amorphous gallium-zinc oxide (1:5 Ga:Zn), Zn atom (bonded to 3 O; to 4 O without the defect; 2.50 Å from the defect) at interstitial H (charge -1; as a hydroxyl; nearest metals Zn at 2.2 Å, Zn at 2.3 Å, Zn at 2.3 Å, Zn at 2.4 Å and Zn at 2.5 Å) by LAK on r2SCAN geometries (remark: such values missed their lab check; a learned potential made the glass; it may ionize in a larger cell; metals trap two of the electrons, and in HSE06 such forms are almost never as stable as charge +1) → quadrupole coupling C_Q of ⁶⁷Zn -17.6 MHz
amorphous indium-zinc oxide (1:2 In:Zn), Zn atom (bonded to 4 O; 1.92 Å from the defect) at an O vacancy (charge +2; the missing O was bonded to 1 In and 3 Zn; nearest metals Zn at 1.9 Å, Zn at 2.3 Å, In at 2.3 Å, Zn at 2.6 Å and Zn at 2.9 Å) by LAK on r2SCAN geometries (remark: such values missed their lab check; a learned potential made the glass) → quadrupole coupling C_Q of ⁶⁷Zn 27.4 MHz